Calculations on cubic AgCuNiSn (F$\bar{4}$3m, no. 216) with PET-OMat-S (machine-learned potential) yield a Voigt–Reuss–Hill shear modulus of 29.58 GPa, a Hill-averaged Young's modulus of 81.65 GPa, a C$_{11}$ of 126.8 GPa, a C$_{12}$ of 107.1 GPa and a C$_{44}$ of 59.07 GPa. With DFT-LDA, we obtain for delafossite CuInO2 (R-3m) a calculated energy gap of 0.5 eV. With CHGNet 0.3.0 (machine-learned potential), we obtain for the (11-20) surface of AlCo (P-6m2) (4.1 Å film) a surface energy σ of 1.7 J/m^2. Calculations on the (110) face of orthorhombic CuSn$_{4}$ (Ccce, no. 68) (film 11.3 angstroms in thickness) with r2SCAN meta-GGA yield a work function of 4.3 eV. Calculations on the (110) face of tetragonal VAu$_{4}$ (I4/m, no. 87) (film 13.8 angstroms in thickness) with GGA-PBEsol yield a magnetic moment per atom of 0.5 μ_B/atom. With GGA-PBE, we obtain for the (110) face of cubic boron nitride (film 6.4 angstroms in thickness) an ionization energy of 6.5 eV. Calculations on a freestanding sheet of trigonal Mg$_{2}$H$_{2}$O$_{3}$ (P$\bar{3}$m1, no. 164) (number of layers: 2) with DFT-LDA yield an ionization energy of 3.9 eV. Calculations on cubic K$_{4}$SeS$_{4}$ (P$\bar{4}$3m, no. 215) with HSE06@PBE yield a calculated energy gap of 1.8 eV. With PET-OMat-S (machine-learned potential), we obtain for the (100) face of orthorhombic NiPdGe$_{2}$ (Pmn2$_{1}$, no. 31) (film 8.8 angstroms in thickness) a surface energy σ of 1.1 J/m^2. Calculations on Ni substituting for Si (next to 2 Mo, 5 Si and 3 W) in W2MoSi6 (C2/m) (1 in 30) with r2SCAN+rVV10 (remark: doubtful: it includes the strain energy of another functional's geometry) yield an energy of substitution of 1.7 eV. With HSE06 hybrid DFT, we obtain for a freestanding sheet of monoclinic ZrSnS$_{4}$ (P2/m, no. 10) (number of layers: 2) an ionization energy of 7.2 eV. With GGA-PBEsol, we obtain for a (100) thin film of Fe$_{2}$Co$_{4}$Ni (approximately 10 Å thick, indexed in the ordered unit cell, with Ir on the outermost Co sites) a magnetic moment per atom of 1.6 μ_B/atom. Calculations on monoclinic Mg$_{4}$S$_{2}$TeSe (Pm, no. 6) with PW91 yield an orientationally averaged effective hole mass (harmonic average) of 0.534 m_0. Calculations on trigonal Mg$_{2}$AsI (P3m1, no. 156) with SCAN yield a calculated energy gap of 2.2 eV. With r2SCAN meta-GGA, we obtain for P substituting for C (site 3 of 3) in Hf2Ti4C3N3 (P1) (1 in 6) a mean density of states in a window of roughly ±0.4 eV centred on E$_{F}$ of 0.326 states/eV per atom. With GGA-PBE, we obtain for the (11$\bar{2}$0) face of rhombohedral CoCu$_{3}$Al$_{2}$ (R$\bar{3}$m, no. 166) (film 3.9 angstroms in thickness) a magnetic moment per atom of 0.2 μ_B/atom.